First-principles data

compound  symmetry  case  method  result  observed
face-centered cubic silver(001) surface  -  14.2 Å film  DFT-PBEsol  surface energy 1.1 J/m2  Ag (Fm-3m): mean surface energy = 1.12 J/m² (solid at melting point)
CoNi3Si8  Cmmm, No. 65  neutral silicon vacancy (V_{Si}) (next to 2 Co, 2 Ni and 6 Si), 24-atom cell  DFT-PBEsol  mean outward shift of the defect site's first shell of neighbours -0.009 Å; largest shift of a host atom 0.062 Å  -
Ba4BiP  Cmcm  -  DFT (LDA)  calculated band gap 0.0 eV  -
GeSb2Se4  R3m, No. 160  selenium-site bromine (Br_{Se}) (next to 3 Ge), 1 in 16  DFT (LDA)  substitution energy -0.4 eV  -